* tetragonal MoSi2 (space group #139), V_Si–Cl complex: r²SCAN (remark: not checked against measurements) log₁₀ c_v for 50% Cl trapping at 100 °C (c_v in vacancies per host atom) -93.7, log₁₀ c_v for 50% Cl trapping at 400 °C (c_v in vacancies per host atom) -51.8, log₁₀ c_v for 50% Cl trapping at 800 °C (c_v in vacancies per host atom) -32.3
* 2×1-reconstructed Ge(001), otherwise H-terminated, reaction GeH3C4H9(g) → GeH2C4H9* + H* (dissociative adsorption) at the two atoms of one dimer (bare Ge and bare Ge), in-plane supercell area 2.56 nm²: transition-state theory on r²SCAN+rVV10 (remark: this method missed its lab check on barriers) log10 of the rate constant in s⁻¹ from the adsorbed state at 300 °C 8.2, log10 of the rate constant in s⁻¹ from the adsorbed state at 400 °C 8.8, log10 of the rate constant in s⁻¹ from the adsorbed state at 500 °C 9.2
* bilayer of WSiGeN4 (N-Si-N-W-N-Ge-N from the bottom) in AbBcBbA BcCaCcB stacking, stacking order: bottom → top, anions: uppercase: r²SCAN+rVV10 (remark: not checked against measurements) Δφ (electrostatic potential in vacuum, above minus below) -900.9 mV, electron transfer from the bottom layer to the top layer -1.96 ×10¹² cm⁻²
* amorphous In-Ga mixed oxide with a molar In-to-Ga ratio of 3:1, nearest metal to an H on metal at interstitial H (charge -1): r²SCAN ΔSCF (remark: not checked against measurements; a learned potential made the glass; without the cell's charged background, about 0.2 eV higher per unit of positive charge; some sites include a lasting rearrangement of the glass; most sites probably have a lower form) average Ga 2p chemical shift at 8 gallium sites from the mean gallium binding energy in the defect-free film -0.31 eV, Ga 2p BE shift vs. the defect-free film's Ga mean (lowest of 8 Ga sites) -0.61 eV, maximum ΔE_B(Ga 2p) over 8 Ga-occupied sites, referenced to the mean for Ga in the defect-free film 0.07 eV, Ga 2p XPS binding energy shift from the gallium average of the defect-free film, mean of the 4 sites coordinated to 3 O and 1 H -0.17 eV, Ga 2p XPS binding energy shift from the gallium average of the defect-free film, mean of the 4 sites coordinated to 4 O and 1 H -0.44 eV
* hexafluoroacetylacetone (enol) adsorbed on hydroxylated monoclinic HfO2(-111), with 2.3 terminal OH, 2.3 bridging OH and 2.3 H2O per nm², coverage 0.76 per nm², reacted: split into C5HO2F6 (on Hf) and H (on O), 1 O-H bond opened: rev-vdW-DF2//r²SCAN+rVV10 (remark: not checked against measurements; other products may be lower) reactive chemisorption energy, gas-phase reference (negative = exothermic) -1.30 eV
* H adsorbed on clean GaN(10-10), coverage 6.1 nm⁻², removal of one surface atom as NH3(g), 0.99 nm² slab cell: rev-vdW-DF2//r²SCAN+rVV10 (remark: not checked against measurements; an upper bound) removal energy at the easiest site found, with any ligands taken from the surface 3.18 eV
* fluorinated m-ZrO2(-111) with 18.0 F/nm², reaction Zr* + 4 F* + 3 H(Me2amd)(g) → Zr vacancy + ZrF(Me2amd)3(g) + 3 HF(g) (Me2amd = N,N'-dimethylacetamidinate) at a top Zr atom (originally bonded to 6 F; already out on the surface, 6.4 Å from its lattice site), reconstructed surface, 1.33 nm² cell: HSE06-D3(BJ)//r²SCAN+rVV10 (remark: r2SCAN+rVV10 missed its lab check on which materials etch; the surface has many rebuilt forms, and lower ones may exist; the surface is metastable, as it has a lower form) overall reaction energy per removed atom 3.76 eV
* SiF2I2 adsorbed on the Si-terminated HfSi(210) surface (b < c < a): RPBE//rev-vdW-DF2 (remark: the same calculation in rev-vdW-DF2 missed its lab check on binding energies; an adsorbate has partly split) ΔG_ads (harmonic approximation, 200 °C, 10 Pa) 0.61 eV, ΔG_ads (harmonic approximation, 300 °C, 10 Pa) 0.87 eV, ΔG_ads (harmonic approximation, 400 °C, 10 Pa) 1.12 eV
* unbroken Si-O bond near the SiO2-on-Si(001) interface, 0.7 Å into the amorphous SiO2 from interface 1, total charge 0, reaction: among the atoms of Si-O + HCl, a step that breaks Cl-H and forms Si-Cl and O-H: RPBE (remark: one path at one site in one model; not checked against measurements) reaction energy ΔE_r (E_FS − E_IS) 1.59 eV
* GaAlAs2 (space group P-4m2) in which Si replaces 3.12% of the As atoms (6.8×10²⁰ cm⁻³), ordered alloy, neutral dopants in a periodic supercell, undoped r2SCAN lattice parameters, without SOC: HSE06 on r²SCAN geometries (remark: this method missed its lab check) calculated ΔE_g on doping (host-like band edges) -0.094 eV
* initially bare Si0.5Ge0.5(100)-p(2×2) with buckled dimers after adsorption of 9.8 Br per nm², removal of one surface atom as SiBr3(g), 1.23 nm² slab cell: HSE06//r²SCAN+rVV10 (remark: not checked against measurements; a rebuilt layer, which a real surface needn't reach; an upper bound; one random arrangement of the alloy) removal energy at the easiest site found, with any ligands taken from the surface 2.11 eV
* HCHO* → CH2* + O* on acac-precovered Ru(0001) (2.5 acac/nm²), 1.59 nm² cell, acac: acetylacetonate: harmonic transition-state theory on optB88-vdW//rev-vdW-DF2 (remark: the same calculation in rev-vdW-DF2 missed its lab check on clean surfaces' barriers; the barrier may be too high, as the path starts above the reactants' lowest state; any barrier to entering the layer is left out) log10(s_r) at 300 °C, with s_r the reactive sticking coefficient without blocking by the layer -2.0
* Si–O bond breaking in Si(OH)3-OSn(OH)3 (a cluster representing tin silicate) via H3O⁺-assisted hydrolysis in water, plus 3 explicit H2O, etchant conc. 1 M, proceeding associatively on a path other than the lowest found: LC-ωPBE-D3(BJ)/SMD//B3LYP-D4 (remark: this method missed its lab check; the metal has fewer neighbors than in many solids, so may react far more easily than its film; the metal may hold too few waters; forms with a further bridge, which can be much lower, were left out) Gibbs energy of activation at 25 °C taken as the largest increase from the reactants or any preceding minimum 61.6 kJ mol⁻¹
* amorphous In-Ga-Zn-O (In:Ga:Zn = 4:1:1), O atom (bonded to 2 In and 1 Ga; 2.90 Å from the defect) at interstitial H (charge -1; as a hydroxyl; nearest metals Ga at 2.5 Å, Ga at 2.5 Å, In at 2.6 Å, In at 2.7 Å and In at 2.8 Å): HSE06 on r²SCAN geometries (remark: such values missed their lab check; a learned potential made the glass; the structure isn't a minimum in HSE06; metals trap two of the electrons, and in HSE06 such forms are almost never as stable as charge +1) ¹⁷O quadrupole coupling C_Q (eQV_zz/h) 4.74 MHz
* fluorine-modified α-Al2O3(1-102) (6.6 O/nm² of the bare surface replaced, each by 2 F), removal of one surface atom as AlF3(g), 1.22 nm² slab cell: HSE06//r²SCAN+rVV10 (remark: not checked against measurements; a rebuilt layer, which a real surface needn't reach; an upper bound) removal energy at the easiest site found, with any ligands taken from the surface 3.54 eV
* first TS in F⁻-mediated Si-Si bond cleavage of the silicon cluster Si(SiH3)(OH)2-SiH3 in water, 1 further explicit water, etchant at 1 mol/L, associative path; at this point: Si-F forms: B3LYP-D4/C-PCM d(Si–Si) for the bond to the leaving group 2.342 Å, modulus of the imaginary frequency ω_i 59 cm-1, interatomic distance r(Si-F) for the developing bond 2.293 Å, angle between the incoming and leaving groups at the reaction center 74 degrees
* Si2N2O (space group Cmc21), Fe on Si's site, net spin 3 μB at charge +1 and 4 μB at charge 0: HSE06 + one-dimensional multiphonon theory (remark: the spin is unsure; such values missed their lab check badly, and real capture can be far faster) hole-capture cross section of the 0 charge state at 300 K, direct multiphonon process 4e-15 cm², hole-capture cross section of the 0 charge state at 150 K, direct multiphonon process 5e-15 cm², hole-capture cross section of the 0 charge state at 450 K, direct multiphonon process 3.9e-15 cm², hole trapping coefficient at 300 K via direct multiphonon emission, trap charge state 0 prior to capture 3.1e-08 cm³/s, activation energy of the hole capture cross section near 300 K for charge state 0 0.00 eV
* α-cristobalite SiO2(101) with 4.9 Cl per nm², etch step (*O)3SiCl + HF(g) + H2O(g) → (*O)2SiClF + *OH + H2O(g) (HF breaking the Si-O back bond, with H2O as the proton's relay), 1.63 nm² cell: HSE06-D3(BJ)//r²SCAN+rVV10 with a CCSD(T) cluster correction (remark: not checked against measurements; the product is barely a minimum) reaction energy ΔE_r (free reactants to adsorbed products, desorption excluded) 0.35 eV
* cubic RuAl (space group #221), vacancy-assisted bismuth migration, replacing aluminum, with an aluminum-site vacancy as its partner: RPBE on r²SCAN geometries (remark: not checked against measurements; a structure wasn't relaxed in its final electronic state; the vacancy wasn't relaxed in its final electronic state; in the lowest pair an atom of Ru has filled the Al vacancy and left its own site empty) impurity–vacancy binding energy (positive if attractive) 0.56 eV
* unpassivated InAs(110) surface, etch step Br2(g) → Br (on 1 As) + Br (on 1 In) (Br2 breaking its Br-Br bond), A_cell = 1.57 nm²: RPBE//r²SCAN+rVV10 (remark: not checked against measurements) reactant adsorption energy (negative if bound) -0.36 eV, E(product) − E(separated reactants) -1.64 eV
* ZnO(0001) (wurtzite, hydroxylated, 5.6 bridging OH/nm²), Zn atom (bonded to 2 C, and to O and 2 Zn of the surface) of intact adsorbed ZnEt2, coverage = 0.92/nm2: r²SCAN ΔSCF on r²SCAN+rVV10 geometries (remark: not checked against measurements; the slab has an unscreened polarization field; at best metastable, as a reacted form is lower; a bond of the surface opens) Zn 2p3/2 core-level shift vs. Zn bonded to 2 C in gas-phase diethylzinc -3.23 eV, initial-state part of the Zn 2p3/2 shift (relative to Zn bonded to 2 C in gaseous ZnEt2) -1.71 eV, final-state (screening) part of the Zn 2p3/2 shift (relative to Zn bonded to 2 C in gaseous ZnEt2) -1.52 eV
* pristine Rh(111), C atom (in a molecule with no bond to the surface; bonded to 3 H and C; one of 4 alike) of intact adsorbed SiH3(NiPr2), coverage = 1.01/nm2: RPBE ΔSCF on r²SCAN+rVV10 geometries (remark: not checked against measurements; at best metastable, as a reacted form is lower) C 1s binding energy shift with respect to C bound to 3 H and another C in gaseous SiH3(NiPr2) (adsorbate-free surface's work function added) -1.28 eV
* amorphous Ga-Zn oxide (Ga:Zn = 2:1), Zn atom (neighbours O at 1.98, 2.00 and 2.01 Å; H at 1.63 Å; nearest metal Ga at 2.77 Å; 1.63 Å from the defect) at interstitial H (charge -1; as H on metal; nearest metals Zn at 1.6 Å, Ga at 1.8 Å, Ga at 2.9 Å, Zn at 3.1 Å and Zn at 3.2 Å): LAK ΔSCF on r²SCAN geometries (remark: not checked against measurements; a learned potential made the glass; usually not the lowest form at this charge; without the cell's charged background, about 0.2 eV higher per unit of positive charge) Zn 2p core-level shift (CLS) from the mean Zn binding energy in the pristine film -0.15 eV
* an O vacancy holding one H in amorphous Ga-Sn-Zn oxide (Ga:Sn:Zn = 1:2:4), 6 sampled sites that can trap electrons, Fermi level at the conduction band minimum: HISS (remark: a learned potential made the glass; not checked against measurements) percentage of sites with q = -1 as the lowest-energy charge state 67 %, percentage of sites with q = +1 as the lowest-energy charge state 33 %
* amorphous In-Zn mixed oxide with a molar In-to-Zn ratio of 2:1, O atom (bonded to 1 In and 3 Zn; 2.82 Å from the defect) at interstitial H (charge -1; as H on metal; nearest metals In at 1.8 Å, In at 2.0 Å, Zn at 2.9 Å, Zn at 3.1 Å and In at 3.4 Å): r²SCAN (remark: not checked against measurements; a learned potential made the glass; usually not the lowest form at this charge; without the cell's charged background, about 0.2 eV higher per unit of positive charge; with the core hole its sign may differ) initial-state contribution to the O 1s binding energy shift from the average over O atoms in the defect-free film -0.10 eV, defect-induced initial-state shift in the O 1s binding energy of the same atom -0.03 eV
* amorphous Ga-Zn mixed oxide with a molar Ga-to-Zn ratio of 1:2, Zn atom (bonded to 5 O; to 4 O without the defect; 2.52 Å from the defect) at an O vacancy holding two H (charge +2; as one H on metal and a hydroxyl; the missing O was bonded to 1 Ga and 3 Zn; nearest metals Ga at 1.7 Å, Zn at 2.3 Å, Zn at 2.8 Å, Zn at 3.0 Å and Zn at 3.4 Å): HSE06 on r²SCAN geometries (remark: such values missed their lab check; a learned potential made the glass) zinc-67 quadrupolar coupling C_Q 18.7 MHz
* SiH2CH3–H bond-breaking step SiH3CH3* → SiH2CH3* + H* on Si-terminated NiSi2(111) with 7.8 CO nm⁻² preadsorbed, slab cell with a surface area of 1.15 nm²: optB88-vdW//rev-vdW-DF2 (remark: the same calculation in rev-vdW-DF2 missed its lab check on clean surfaces' barriers; the layer has a lower arrangement that the search missed; the surface itself rearranges; the layer is metastable; it binds differently on the clean surface) change in apparent activation energy relative to the clean surface, both measured from the gas phase -0.44 eV
* gas-phase oxidative addition Rh(acac) + Cl2 → Rh(acac)Cl2, acac: acetylacetonate: ωB97X-D3(BJ) (remark: a ground state's spin is unsure) atomic charge of Rh in the first reactant from Hirshfeld population analysis 0.36 e
* diamond cubic Si, (In_Si–Au_Si) defect complex, charge 0, spin 1, about C3v symmetry, nucleus: Si with 4 Si at 2.35 to 2.36 Å, 5.72 Å from the atom with the most spin, mean of 3 alike: DD-PBE0 on HSE06 geometries (remark: the ground state is unsure) Voronoi spin population of the atom 0.021 electrons
* cubic RhAl (space group #221), vacancy-assisted silicon migration, replacing aluminum, with an aluminum-site vacancy as its partner: r²SCAN (remark: not checked against measurements; activation energies built on it missed their lab check) barrier to long-range 3D migration 2.32 eV, E_saddle,max (solute hops) − E_min (solute–vacancy pair) 1.76 eV
* amorphous In-Zn mixed oxide with a molar In-to-Zn ratio of 1:2, Zn atom (bonded to 5 O; to 4 O without the defect; 3.01 Å from the defect) at an O vacancy (charge +2; the missing O was bonded to 2 In and 2 Zn; nearest metals Zn at 1.9 Å, In at 1.9 Å, Zn at 2.0 Å, In at 2.5 Å and Zn at 3.0 Å): r²SCAN (remark: such values missed their lab check; a learned potential made the glass) zinc-67 quadrupolar coupling C_Q 16.6 MHz, electric-field-gradient (EFG) asymmetry η 0.33
* GaAlSb2 (space group P-4m2), interstitial F, an ordered alloy: DD-RSH-CAM shortest F–Al bond length, q = +1 1.73 Å, shortest F–Al bond length, q = -1 1.93 Å